PBEsol gives PbZn₃S₄ [Pm3̄m, no. 221] (remark: doubtful: the cell and its end members may not have kept one structure) an enthalpy of mixing ΔH_mix from the Fm3̄m end members PbS and ZnS of 160.7 meV atom⁻¹.